bare Mo(110) versus amorphous SiO2 with 4.1 Si-CH3 per nm², initial uptake of MoCl5 after the inhibitor aniline (100 Pa; a full layer wherever it stays), precursor at 10 Pa
functional: transition-state theory on r2SCAN+rVV10 (no better than guessing on published processes)
remark: this method missed its lab check on sticking probabilities; first steps on ideal surfaces, not a film's selectivity; one patch of a glass that a learned potential made; the limits are for a further step that takes 1 s or no time; the slab may have a lower form; this approach missed its lab check on selectivity; uptake on methylated SiO2 is rough
lower limit of log10 of the uptake rate on Mo(110) over that on methylated SiO2 (250 °C): 18.3
lower limit of log10 of the uptake rate on Mo(110) over that on methylated SiO2 (400 °C): 13.6
lower limit of log10 of the uptake rate on Mo(110) over that on methylated SiO2 (550 °C): 11.2
upper limit of log10 of the uptake rate on Mo(110) over that on methylated SiO2 (250 °C): 21.9
upper limit of log10 of the uptake rate on Mo(110) over that on methylated SiO2 (400 °C): 18.2
upper limit of log10 of the uptake rate on Mo(110) over that on methylated SiO2 (550 °C): 15.8